[MACE-MPA-0 (machine-learned potential)] rhombohedral MgPdO3 in R-3, rhombohedral: average volume per atom = 10.9 A^3/atom
[r2SCAN meta-GGA] MgNi6In5 in C2/m: minimum distance between any two atoms = 2.639 angstrom
[HISS+SOC] tetragonal TaRu3Al2 in P4/mmm, tetragonal, (110) face, 6.5-Å-thick slab: vacuum work function = 4.74 eV
[PET-OMat-S (machine-learned potential)] monoclinic La2Ag2Sn3 in P21/m, monoclinic, neutral missing La atom (12-fold site), 28 atoms per supercell, pure elements as reference: formation energy = 3.12 eV
[DFT (PBEsol)] monoclinic In6AlP3As4 in Cm, monoclinic, neutral Al-on-As antisite defect (site 3 of 4), 42-atom simulation cell: density of states within about 0.4 eV of the Fermi energy = 0.428 states/eV per atom
[r2SCAN meta-GGA] TiCuSb in I4/mmm: average volume per atom = 17.2 A^3/atom
[r2SCAN meta-GGA] orthorhombic HfSn2GeO8 in Immm, orthorhombic, neutral Ge-on-Sn antisite defect, 24-atom simulation cell: mean radial shift ⟨Δr⟩ of the defect's first neighbours (negative if inward) = -0.099 angstrom, displacement d_max of the most displaced host atom = 0.125 angstrom
[vdW-DF] monoclinic AuAgSn2 in P21/m, monoclinic, (001) face, 7.0-Å-thick slab: calculated band gap = 0.00 eV